Relaxed structures from a DFT study of the reaction O-H* + Hf(NMe2)4 → O-Hf(NMe2)3* + HNMe2 (first ligand exchange) on hydroxylated rutile SnO2(110), with 4.7 terminal OH and 4.7 bridging OH per nm²

They can include metastable forms and reference structures, such as a clean host or a free molecule. Learned potentials proposed many of the starting structures, and made any amorphous part.

A slab (C8H48HfN4O108Sn48), relaxed in r2SCAN+rVV10 with the first 90 atoms held:
217
Lattice="11.7086 0 0 4.0184 10.9974 0 0 0 35" pbc="T T F"
H 0.828 0.143 6.003
H 3.453 1.976 6.006
H 6.062 3.806 6
H 8.692 5.643 6.003
H 11.317 7.475 6.007
H 13.927 9.304 6.001
O 2.922 1.295 6.444
O 5.537 3.125 6.444
O 8.164 4.962 6.444
O 10.786 6.794 6.445
O 13.402 8.622 6.445
O 4.319 10.459 6.444
H 6.565 1.755 6.693
H 9.187 3.588 6.692
H 11.807 5.422 6.694
H 2.718 7.256 6.695
H 5.341 9.089 6.694
H 7.963 10.921 6.693
O 7.095 1.01 7.107
O 9.716 2.843 7.107
O 12.337 4.676 7.109
O 3.249 6.51 7.108
O 5.871 8.343 7.108
O 8.492 10.176 7.108
O 9.669 0.12 8.24
O 12.29 1.953 8.241
O 3.202 3.786 8.242
O 5.824 5.618 8.24
O 8.445 7.452 8.241
O 11.066 9.284 8.242
Sn 2.659 1.777 8.392
Sn 5.279 3.61 8.392
Sn 7.901 5.443 8.391
Sn 10.522 7.275 8.392
Sn 13.143 9.109 8.392
Sn 4.056 10.942 8.392
Sn 8.5 1.793 8.464
Sn 11.122 3.626 8.466
Sn 2.034 5.459 8.466
Sn 4.655 7.292 8.465
Sn 7.277 9.125 8.466
Sn 9.898 10.958 8.466
O 4.719 1.633 8.638
O 7.339 3.466 8.635
O 9.961 5.299 8.638
O 12.582 7.132 8.638
O 3.494 8.965 8.635
O 6.116 10.798 8.637
O 7.262 0.776 9.745
O 9.883 2.609 9.745
O 12.504 4.442 9.746
O 3.417 6.274 9.746
O 6.038 8.107 9.745
O 8.659 9.94 9.746
O 11.658 0.071 10.449
O 2.571 1.904 10.45
O 5.192 3.738 10.449
O 7.813 5.57 10.449
O 10.434 7.403 10.45
O 13.056 9.236 10.45
Sn 1.314 0.911 11.747
O 5.114 1.058 11.712
Sn 3.936 2.744 11.747
O 7.735 2.891 11.712
Sn 6.556 4.577 11.747
O 10.356 4.724 11.713
Sn 9.178 6.41 11.747
O 12.977 6.557 11.713
Sn 11.799 8.243 11.747
O 3.89 8.39 11.713
Sn 14.42 10.076 11.748
O 6.511 10.223 11.714
Sn 7.173 0.904 11.802
Sn 9.794 2.737 11.802
Sn 12.415 4.57 11.802
Sn 3.328 6.403 11.802
Sn 5.949 8.236 11.802
Sn 8.57 10.069 11.802
O 9.226 0.759 11.857
O 11.847 2.592 11.857
O 2.76 4.425 11.858
O 5.381 6.258 11.858
O 8.002 8.091 11.858
O 10.623 9.924 11.857
O 2.657 1.782 13.054
O 5.278 3.615 13.054
O 7.899 5.448 13.054
O 10.52 7.28 13.054
O 13.141 9.114 13.054
O 4.054 10.947 13.054
O 9.735 2.809 13.847
O 12.361 4.647 13.845
O 3.274 6.481 13.844
O 5.908 8.303 13.847
O 7.128 0.967 13.854
O 8.528 10.135 13.852
O 12.26 1.999 15.029
O 3.176 3.837 15.027
O 11.039 9.328 15.049
Sn 11.701 0.024 15.104
O 9.644 0.167 15.062
Sn 2.609 1.852 15.093
Sn 5.222 3.681 15.109
Sn 11.085 3.677 15.148
Sn 7.847 5.516 15.096
O 5.791 5.661 15.057
Sn 4.621 7.348 15.142
Sn 10.472 7.35 15.099
O 8.419 7.497 15.053
Sn 13.093 9.186 15.097
Sn 5.843 0.01 15.165
O 4.672 1.695 15.178
Sn 8.459 1.844 15.161
O 7.281 3.53 15.192
O 9.906 5.365 15.195
Sn 13.709 5.511 15.151
O 12.531 7.199 15.192
O 3.444 9.035 15.194
Sn 7.25 9.183 15.16
O 6.066 10.857 15.174
O 9.825 2.689 16.445
O 12.45 4.519 16.446
O 3.364 6.365 16.445
O 5.984 8.19 16.444
O 7.196 0.847 16.472
O 8.606 10.028 16.48
O 2.54 1.962 17.114
O 11.651 0.145 17.166
O 5.122 3.77 17.175
O 7.752 5.641 17.151
O 10.383 7.489 17.158
O 13.003 9.316 17.154
O 7.678 2.951 18.237
O 10.308 4.795 18.267
O 12.92 6.62 18.273
O 3.854 8.458 18.279
O 6.484 10.275 18.33
O 5.065 1.087 18.4
Sn 6.509 4.615 18.424
Sn 9.144 6.45 18.421
Sn 11.772 8.291 18.431
Sn 14.402 10.138 18.414
Sn 1.315 0.993 18.466
Sn 7.13 0.975 18.536
Sn 3.862 2.774 18.483
Sn 9.734 2.817 18.499
Sn 12.374 4.63 18.503
Sn 3.276 6.483 18.499
Sn 5.906 8.298 18.485
O 11.785 2.643 18.637
O 2.736 4.502 18.641
O 7.98 8.117 18.645
Sn 8.52 10.134 18.561
O 9.205 0.798 18.65
O 5.355 6.301 18.663
O 10.597 9.958 18.738
O 2.616 1.832 19.731
O 5.315 3.586 19.812
O 7.928 5.397 19.781
O 10.557 7.229 19.796
O 13.206 9.06 19.772
O 4.073 10.91 19.802
H 5.869 2.848 20.205
H 8.462 4.645 20.185
H 11.088 6.476 20.193
H 13.741 8.31 20.177
H 4.598 10.163 20.195
O 6.976 1.559 20.467
O 9.441 3.269 20.456
O 12.107 5.095 20.465
O 3.015 6.951 20.461
O 5.693 8.776 20.46
H 7.403 9.554 20.708
O 8.198 10.134 20.65
H 8.797 2.626 20.8
H 11.543 4.423 20.874
H 2.444 6.282 20.866
H 5.226 8.073 20.932
H 6.674 0.879 21.116
H 3.025 1.284 21.23
H 8.921 7.783 21.57
H 10.826 9.077 21.552
H 12.222 10.145 21.663
H 7.347 7.035 21.832
H 0.952 1.666 22.067
H 2.738 3.357 22.147
C 11.361 9.759 22.217
N 3.026 1.263 22.277
H 4.423 2.839 22.28
C 8.199 7.507 22.339
H 5.391 10.955 22.285
C 1.613 0.976 22.601
C 3.41 2.644 22.634
N 10.49 10.84 22.659
Hf 8.457 10.558 22.813
H 8.027 1.242 22.95
H 8.665 6.741 22.978
N 7.787 8.66 23.118
H 11.747 9.179 23.069
C 7.203 0.775 23.505
H 5.9 7.864 23.636
H 1.435 1.058 23.672
H 3.383 2.79 23.711
H 6.545 1.567 23.867
C 6.805 8.274 24.111
H 7.639 0.269 24.378
H 6.509 9.128 24.721
N 4.184 0.151 24.77
H 7.195 7.491 24.779
H 9.735 9.685 24.948
H 2.679 1.582 25.126
C 9.094 10.316 25.574
C 3.375 0.942 25.662
H 8.529 9.644 26.237
H 9.754 10.931 26.202
H 2.782 0.307 26.341
H 3.994 1.591 26.301

A slab (C6H41HfN3O108Sn48), relaxed in r2SCAN+rVV10 with the first 90 atoms held:
207
Lattice="11.7086 0 0 4.0184 10.9974 0 0 0 35" pbc="T T F"
H 0.828 0.143 6.003
H 3.453 1.976 6.006
H 6.062 3.806 6
H 8.692 5.643 6.003
H 11.317 7.475 6.007
H 13.927 9.304 6.001
O 2.922 1.295 6.444
O 5.537 3.125 6.444
O 8.164 4.962 6.444
O 10.786 6.794 6.445
O 13.402 8.622 6.445
O 4.319 10.459 6.444
H 6.565 1.755 6.693
H 9.187 3.588 6.692
H 11.807 5.422 6.694
H 2.718 7.256 6.695
H 5.341 9.089 6.694
H 7.963 10.921 6.693
O 7.095 1.01 7.107
O 9.716 2.843 7.107
O 12.337 4.676 7.109
O 3.249 6.51 7.108
O 5.871 8.343 7.108
O 8.492 10.176 7.108
O 9.669 0.12 8.24
O 12.29 1.953 8.241
O 3.202 3.786 8.242
O 5.824 5.619 8.24
O 8.445 7.452 8.241
O 11.066 9.284 8.242
Sn 2.659 1.777 8.392
Sn 5.279 3.61 8.392
Sn 7.901 5.443 8.391
Sn 10.522 7.275 8.392
Sn 13.143 9.109 8.392
Sn 4.056 10.942 8.392
Sn 8.5 1.793 8.464
Sn 11.122 3.626 8.466
Sn 2.034 5.459 8.466
Sn 4.655 7.292 8.465
Sn 7.277 9.125 8.466
Sn 9.898 10.958 8.466
O 4.719 1.633 8.638
O 7.339 3.466 8.635
O 9.961 5.299 8.638
O 12.582 7.132 8.639
O 3.494 8.965 8.635
O 6.116 10.798 8.637
O 7.262 0.776 9.745
O 9.883 2.609 9.745
O 12.504 4.442 9.746
O 3.417 6.274 9.745
O 6.038 8.107 9.745
O 8.659 9.94 9.746
O 11.658 0.071 10.449
O 2.571 1.904 10.45
O 5.192 3.738 10.449
O 7.813 5.571 10.449
O 10.434 7.403 10.45
O 13.055 9.236 10.45
Sn 1.314 0.911 11.747
O 5.114 1.058 11.712
Sn 3.936 2.744 11.747
O 7.735 2.891 11.712
Sn 6.556 4.577 11.747
O 10.356 4.724 11.713
Sn 9.178 6.41 11.747
O 12.977 6.557 11.713
Sn 11.799 8.243 11.747
O 3.89 8.39 11.713
Sn 14.42 10.076 11.748
O 6.511 10.223 11.714
Sn 7.173 0.905 11.802
Sn 9.794 2.737 11.802
Sn 12.415 4.57 11.802
Sn 3.328 6.403 11.802
Sn 5.949 8.236 11.802
Sn 8.57 10.069 11.802
O 9.226 0.759 11.857
O 11.847 2.592 11.857
O 2.76 4.425 11.857
O 5.381 6.258 11.858
O 8.002 8.091 11.858
O 10.623 9.924 11.857
O 2.657 1.782 13.054
O 5.278 3.615 13.054
O 7.899 5.448 13.054
O 10.52 7.281 13.055
O 13.141 9.114 13.055
O 4.054 10.947 13.054
O 7.121 0.979 13.849
O 9.743 2.812 13.848
O 12.367 4.63 13.845
O 3.284 6.468 13.842
O 5.909 8.303 13.847
O 8.516 10.143 13.849
O 9.642 0.169 15.038
O 3.174 3.826 15.05
O 11.033 9.329 15.035
Sn 11.689 0.014 15.11
Sn 2.606 1.847 15.098
O 12.26 1.993 15.062
Sn 5.23 3.684 15.098
Sn 7.855 5.519 15.1
Sn 13.707 5.508 15.14
O 5.801 5.664 15.051
Sn 4.626 7.346 15.144
Sn 10.478 7.354 15.114
O 8.424 7.499 15.062
Sn 13.091 9.182 15.095
Sn 5.844 0.012 15.156
O 4.665 1.697 15.19
Sn 8.467 1.846 15.157
O 7.29 3.534 15.19
Sn 11.086 3.678 15.153
O 9.914 5.368 15.195
O 12.532 7.189 15.171
O 3.448 9.026 15.173
Sn 7.242 9.177 15.155
O 6.058 10.859 15.196
O 3.363 6.352 16.432
O 7.206 0.856 16.453
O 9.828 2.703 16.456
O 12.447 4.527 16.451
O 5.982 8.187 16.456
O 8.591 10.026 16.456
O 5.148 3.803 17.149
O 13.01 9.29 17.118
O 11.592 0.109 17.179
O 2.52 1.954 17.155
O 7.786 5.642 17.159
O 10.427 7.478 17.185
O 5.062 1.122 18.28
O 7.682 2.953 18.273
O 10.327 4.794 18.315
O 12.955 6.61 18.326
O 3.841 8.427 18.308
O 6.446 10.27 18.318
Sn 1.266 0.953 18.426
Sn 3.906 2.784 18.424
Sn 6.534 4.62 18.426
Sn 9.163 6.472 18.438
Sn 7.133 0.964 18.512
Sn 9.743 2.819 18.515
Sn 12.381 4.636 18.506
Sn 3.289 6.46 18.47
Sn 5.902 8.287 18.517
Sn 11.807 8.323 18.496
Sn 8.515 10.144 18.512
Sn 14.339 10.097 18.471
O 9.206 0.833 18.642
O 2.743 4.449 18.611
O 5.36 6.28 18.629
O 10.566 9.973 18.641
O 11.823 2.634 18.673
O 7.975 8.132 18.681
O 2.674 1.746 19.794
O 5.314 3.571 19.786
O 7.934 5.42 19.793
O 10.548 7.246 19.828
O 13.122 9.156 19.757
O 4.089 10.907 19.821
H 3.202 1.005 20.21
H 5.847 2.822 20.189
H 8.461 4.674 20.208
H 11.076 6.511 20.235
H 4.627 10.161 20.183
O 6.863 1.446 20.468
O 9.465 3.276 20.474
O 12.226 5.107 20.488
O 3.164 6.57 20.528
O 5.553 8.565 20.487
O 8.274 10.623 20.476
H 2.377 6.048 20.764
H 6.298 0.775 20.877
H 8.889 2.606 20.869
H 7.784 9.923 20.927
H 11.746 4.41 20.955
H 13.74 8.678 21.306
Hf 4.543 7.662 21.881
H 14.775 10.643 22.143
H 4.642 3.841 22.222
N 14.187 8.62 22.246
H 5.773 10.447 22.301
H 6.924 4.76 22.371
H 3.265 4.89 22.553
N 5.136 5.86 22.615
H 13.251 6.758 22.621
C 4.306 4.695 22.826
H 7.141 6.471 22.772
C 14.18 9.993 22.784
H 13.157 10.38 22.818
C 6.516 5.594 22.962
C 13.36 7.738 23.088
H 12.36 8.159 23.228
C 5.804 10.101 23.337
N 5.314 8.741 23.452
H 6.845 10.18 23.685
H 14.608 9.994 23.786
H 4.317 4.382 23.882
H 5.214 10.81 23.94
H 6.624 5.327 24.025
H 13.828 7.62 24.068
C 5.363 8.306 24.831
H 5.049 7.263 24.916
H 6.382 8.387 25.241
H 4.714 8.915 25.482

A slab (C6H41HfN3O108Sn48), relaxed in r2SCAN+rVV10 with the first 90 atoms held:
207
Lattice="11.7086 0 0 4.0184 10.9974 0 0 0 35" pbc="T T F"
H 0.828 0.143 6.003
H 3.453 1.976 6.006
H 6.062 3.806 6
H 8.692 5.643 6.003
H 11.317 7.475 6.007
H 13.927 9.304 6.001
O 2.922 1.295 6.444
O 5.537 3.125 6.444
O 8.164 4.962 6.444
O 10.786 6.794 6.445
O 13.402 8.622 6.445
O 4.319 10.459 6.444
H 6.565 1.755 6.693
H 9.187 3.588 6.692
H 11.807 5.422 6.694
H 2.718 7.256 6.695
H 5.341 9.089 6.694
H 7.963 10.921 6.693
O 7.095 1.01 7.107
O 9.716 2.843 7.107
O 12.337 4.676 7.109
O 3.249 6.51 7.108
O 5.871 8.343 7.108
O 8.492 10.176 7.108
O 9.669 0.12 8.24
O 12.29 1.953 8.241
O 3.202 3.786 8.242
O 5.824 5.619 8.24
O 8.445 7.452 8.241
O 11.066 9.284 8.242
Sn 2.659 1.777 8.392
Sn 5.279 3.61 8.392
Sn 7.901 5.443 8.391
Sn 10.522 7.275 8.392
Sn 13.143 9.109 8.392
Sn 4.056 10.942 8.392
Sn 8.5 1.793 8.464
Sn 11.122 3.626 8.466
Sn 2.034 5.459 8.466
Sn 4.655 7.292 8.465
Sn 7.277 9.125 8.466
Sn 9.898 10.958 8.466
O 4.719 1.633 8.638
O 7.339 3.466 8.635
O 9.961 5.299 8.638
O 12.582 7.132 8.639
O 3.494 8.965 8.635
O 6.116 10.798 8.637
O 7.262 0.776 9.745
O 9.883 2.609 9.745
O 12.504 4.442 9.746
O 3.417 6.274 9.745
O 6.038 8.107 9.745
O 8.659 9.94 9.746
O 11.658 0.071 10.449
O 2.571 1.904 10.45
O 5.192 3.738 10.449
O 7.813 5.571 10.449
O 10.434 7.403 10.45
O 13.055 9.236 10.45
Sn 1.314 0.911 11.747
O 5.114 1.058 11.712
Sn 3.936 2.744 11.747
O 7.735 2.891 11.712
Sn 6.556 4.577 11.747
O 10.356 4.724 11.713
Sn 9.178 6.41 11.747
O 12.977 6.557 11.713
Sn 11.799 8.243 11.747
O 3.89 8.39 11.713
Sn 14.42 10.076 11.748
O 6.511 10.223 11.714
Sn 7.173 0.905 11.802
Sn 9.794 2.737 11.802
Sn 12.415 4.57 11.802
Sn 3.328 6.403 11.802
Sn 5.949 8.236 11.802
Sn 8.57 10.069 11.802
O 9.226 0.759 11.857
O 11.847 2.592 11.857
O 2.76 4.425 11.857
O 5.381 6.258 11.858
O 8.002 8.091 11.858
O 10.623 9.924 11.857
O 2.657 1.782 13.054
O 5.278 3.615 13.054
O 7.899 5.448 13.054
O 10.52 7.281 13.055
O 13.141 9.114 13.055
O 4.054 10.947 13.054
O 3.278 6.477 13.848
O 7.125 0.974 13.854
O 9.745 2.807 13.856
O 12.36 4.639 13.852
O 5.902 8.311 13.854
O 8.52 10.138 13.855
Sn 11.696 0.02 15.098
O 9.643 0.165 15.066
Sn 2.608 1.85 15.097
O 12.263 1.999 15.06
Sn 5.229 3.685 15.094
O 3.173 3.83 15.054
Sn 7.851 5.517 15.099
Sn 13.705 5.509 15.14
O 5.798 5.666 15.057
Sn 4.625 7.348 15.147
Sn 10.471 7.349 15.1
O 8.418 7.496 15.062
Sn 13.091 9.184 15.097
O 11.038 9.327 15.063
Sn 5.844 0.013 15.157
O 4.666 1.698 15.201
Sn 8.467 1.848 15.16
O 7.288 3.533 15.203
Sn 11.086 3.678 15.161
O 9.909 5.364 15.204
O 12.53 7.197 15.205
O 3.442 9.031 15.206
Sn 7.242 9.177 15.162
O 6.063 10.862 15.205
O 3.361 6.35 16.438
O 7.212 0.849 16.461
O 9.832 2.691 16.471
O 12.449 4.531 16.466
O 5.979 8.187 16.472
O 8.603 10.015 16.467
O 11.616 0.145 17.168
O 2.518 1.973 17.163
O 5.141 3.809 17.154
O 7.771 5.643 17.168
O 10.387 7.466 17.172
O 13.003 9.305 17.168
O 5.064 1.118 18.273
O 7.688 2.951 18.279
O 10.317 4.793 18.324
O 12.945 6.632 18.327
O 3.818 8.443 18.296
O 6.455 10.28 18.319
Sn 1.284 0.964 18.447
Sn 3.905 2.789 18.427
Sn 6.527 4.618 18.43
Sn 11.759 8.296 18.439
Sn 14.384 10.132 18.428
Sn 7.125 0.973 18.511
Sn 9.746 2.811 18.527
Sn 12.374 4.641 18.518
Sn 3.29 6.462 18.466
Sn 9.143 6.461 18.452
Sn 5.896 8.299 18.53
Sn 8.519 10.142 18.519
O 9.203 0.802 18.676
O 11.824 2.636 18.695
O 2.741 4.467 18.661
O 5.347 6.28 18.659
O 7.978 8.134 18.706
O 10.595 9.964 18.676
O 2.688 1.756 19.81
O 5.314 3.56 19.791
O 7.919 5.414 19.815
O 10.554 7.251 19.821
O 13.14 9.13 19.817
O 4.08 10.9 19.811
H 3.225 1.014 20.218
H 5.848 2.804 20.188
H 8.446 4.663 20.224
H 11.087 6.514 20.231
H 4.591 10.151 20.215
H 13.644 8.448 20.309
O 6.854 1.452 20.467
O 9.458 3.275 20.481
O 12.196 5.138 20.488
O 3.053 6.801 20.502
O 5.535 8.571 20.477
O 8.293 10.659 20.474
H 2.389 6.154 20.8
H 6.29 0.78 20.879
H 8.896 2.599 20.887
H 11.711 4.447 20.962
H 7.803 9.976 20.951
H 3.781 3.874 21.789
Hf 4.654 7.585 21.943
H 7.72 8.109 21.889
H 6.232 4.056 22.118
N 4.818 5.571 22.508
H 14.295 10.702 22.526
C 3.74 4.619 22.602
H 2.761 5.103 22.56
H 6.916 5.627 22.579
H 12.74 8.768 22.592
C 6.09 4.939 22.761
N 14.847 8.672 22.778
H 4.312 10.418 22.821
H 13.396 7.148 22.882
C 7.552 8.28 22.956
C 13.522 8.207 23.126
C 15.013 10.082 23.081
H 7.937 9.279 23.218
N 6.156 8.135 23.287
H 8.176 7.557 23.508
H 3.781 4.064 23.551
H 6.167 4.586 23.802
H 13.326 8.321 24.202
H 14.866 10.278 24.154
C 5.941 8.207 24.711
H 4.88 8.103 24.945
H 6.289 9.167 25.124
H 6.489 7.414 25.243

A slab (C6H41HfN3O108Sn48), relaxed in r2SCAN+rVV10 with the first 90 atoms held:
207
Lattice="11.7086 0 0 4.0184 10.9974 0 0 0 35" pbc="T T F"
H 0.828 0.143 6.003
H 3.453 1.976 6.006
H 6.062 3.806 6
H 8.692 5.643 6.003
H 11.317 7.475 6.007
H 13.927 9.304 6.001
O 2.922 1.295 6.444
O 5.537 3.125 6.444
O 8.164 4.962 6.444
O 10.786 6.794 6.445
O 13.402 8.622 6.445
O 4.319 10.459 6.444
H 6.565 1.755 6.693
H 9.187 3.588 6.692
H 11.807 5.422 6.694
H 2.718 7.256 6.695
H 5.341 9.089 6.694
H 7.963 10.921 6.693
O 7.095 1.01 7.107
O 9.716 2.843 7.107
O 12.337 4.676 7.109
O 3.249 6.51 7.108
O 5.871 8.343 7.108
O 8.492 10.176 7.108
O 9.669 0.12 8.24
O 12.29 1.953 8.241
O 3.202 3.786 8.242
O 5.824 5.619 8.24
O 8.445 7.452 8.241
O 11.066 9.284 8.242
Sn 2.659 1.777 8.392
Sn 5.279 3.61 8.392
Sn 7.901 5.443 8.391
Sn 10.522 7.275 8.392
Sn 13.143 9.109 8.392
Sn 4.056 10.942 8.392
Sn 8.5 1.793 8.464
Sn 11.122 3.626 8.466
Sn 2.034 5.459 8.466
Sn 4.655 7.292 8.465
Sn 7.277 9.125 8.466
Sn 9.898 10.958 8.466
O 4.719 1.633 8.638
O 7.339 3.466 8.635
O 9.961 5.299 8.638
O 12.582 7.132 8.639
O 3.494 8.965 8.635
O 6.116 10.798 8.637
O 7.262 0.776 9.745
O 9.883 2.609 9.745
O 12.504 4.442 9.746
O 3.417 6.274 9.745
O 6.038 8.107 9.745
O 8.659 9.94 9.746
O 11.658 0.071 10.449
O 2.571 1.904 10.45
O 5.192 3.738 10.449
O 7.813 5.571 10.449
O 10.434 7.403 10.45
O 13.055 9.236 10.45
Sn 1.314 0.911 11.747
O 5.114 1.058 11.712
Sn 3.936 2.744 11.747
O 7.735 2.891 11.712
Sn 6.556 4.577 11.747
O 10.356 4.724 11.713
Sn 9.178 6.41 11.747
O 12.977 6.557 11.713
Sn 11.799 8.243 11.747
O 3.89 8.39 11.713
Sn 14.42 10.076 11.748
O 6.511 10.223 11.714
Sn 7.173 0.905 11.802
Sn 9.794 2.737 11.802
Sn 12.415 4.57 11.802
Sn 3.328 6.403 11.802
Sn 5.949 8.236 11.802
Sn 8.57 10.069 11.802
O 9.226 0.759 11.857
O 11.847 2.592 11.857
O 2.76 4.425 11.857
O 5.381 6.258 11.858
O 8.002 8.091 11.858
O 10.623 9.924 11.857
O 2.657 1.782 13.054
O 5.278 3.615 13.054
O 7.899 5.448 13.054
O 10.52 7.281 13.055
O 13.141 9.114 13.055
O 4.054 10.947 13.054
O 3.278 6.477 13.849
O 7.125 0.974 13.857
O 9.745 2.807 13.858
O 12.359 4.638 13.854
O 5.904 8.311 13.856
O 8.52 10.138 13.858
Sn 11.697 0.019 15.097
O 9.644 0.164 15.073
Sn 2.609 1.849 15.096
O 12.263 1.998 15.066
Sn 5.229 3.684 15.094
O 3.173 3.83 15.06
Sn 7.852 5.517 15.098
Sn 13.704 5.508 15.139
O 5.798 5.666 15.062
Sn 4.626 7.348 15.143
Sn 10.471 7.349 15.099
O 8.417 7.496 15.068
Sn 13.092 9.183 15.097
O 11.038 9.327 15.07
Sn 5.844 0.013 15.158
O 4.666 1.698 15.207
Sn 8.467 1.847 15.161
O 7.288 3.532 15.209
Sn 11.085 3.678 15.162
O 9.909 5.364 15.21
O 12.53 7.197 15.21
O 3.443 9.03 15.212
Sn 7.243 9.177 15.163
O 6.063 10.861 15.21
O 3.362 6.353 16.44
O 7.211 0.849 16.466
O 9.832 2.692 16.477
O 12.448 4.533 16.47
O 5.976 8.187 16.477
O 8.602 10.016 16.473
O 11.618 0.14 17.173
O 2.519 1.97 17.166
O 5.142 3.811 17.158
O 7.769 5.643 17.173
O 10.388 7.464 17.176
O 13.006 9.301 17.172
O 5.065 1.117 18.285
O 7.688 2.95 18.288
O 10.319 4.793 18.337
O 12.948 6.633 18.341
O 3.82 8.44 18.329
O 6.453 10.278 18.333
Sn 1.284 0.966 18.447
Sn 3.906 2.788 18.427
Sn 6.527 4.616 18.432
Sn 11.758 8.296 18.44
Sn 14.384 10.133 18.429
Sn 7.127 0.972 18.513
Sn 9.747 2.811 18.53
Sn 12.375 4.64 18.519
Sn 3.291 6.456 18.462
Sn 9.143 6.46 18.453
Sn 5.899 8.298 18.53
Sn 8.52 10.141 18.522
O 9.203 0.802 18.683
O 11.826 2.637 18.702
O 2.742 4.465 18.661
O 5.348 6.281 18.681
O 7.977 8.132 18.713
O 10.595 9.964 18.684
O 2.69 1.756 19.815
O 5.312 3.558 19.799
O 7.921 5.411 19.821
O 10.553 7.252 19.828
O 13.137 9.134 19.823
O 4.076 10.908 19.818
H 3.225 1.011 20.219
H 5.846 2.799 20.188
H 8.45 4.657 20.223
H 11.086 6.517 20.236
H 4.59 10.166 20.223
H 13.637 8.455 20.32
O 6.854 1.448 20.474
O 9.455 3.269 20.488
O 12.216 5.134 20.497
O 3.056 6.754 20.516
O 5.557 8.565 20.493
O 8.284 10.642 20.483
H 2.367 6.121 20.791
H 6.292 0.773 20.882
H 8.889 2.591 20.885
H 7.765 9.962 20.933
H 11.738 4.441 20.971
H 3.818 3.829 21.896
Hf 4.633 7.563 21.902
H 7.7 8.074 21.961
H 6.269 4.018 22.113
H 6.971 5.619 22.406
N 4.875 5.551 22.492
H 14.308 10.687 22.497
H 12.736 8.771 22.562
C 3.806 4.603 22.681
C 6.166 4.944 22.698
H 2.826 5.087 22.657
N 14.842 8.652 22.751
H 4.322 10.388 22.785
H 13.372 7.145 22.85
C 7.508 8.234 23.025
C 13.51 8.201 23.096
C 15.021 10.061 23.051
N 6.104 8.093 23.323
H 7.882 9.233 23.301
H 3.894 4.089 23.648
H 8.115 7.508 23.589
H 6.315 4.674 23.755
H 14.881 10.261 24.124
H 13.314 8.317 24.172
C 5.851 8.163 24.74
H 4.783 8.079 24.943
H 6.212 9.112 25.164
H 6.372 7.357 25.281
